Simulation summary

r2SCAN+U predicts that SrCaFeO4 (I4mm, no. 107) has a permittivity at 633 nm (ε1) of 4.8 and a permittivity at 633 nm (ε2) of 1.2.
r2SCAN+U gives NaCr2Cl6 (C2/m, no. 12) a formation energy of -1.52 eV/atom.
r2SCAN+U predicts that AlNbVO6 (P4_2nm, no. 102) has a density of 4.87 g/cm³.
DFT-r2SCAN predicts that Ag8InAl2 (P-1, no. 2) has an electrons per atom (filled shells, Al 3p) of 2.7 and a band centre from the Fermi level (filled shells, Al 3p) of -3.33 eV.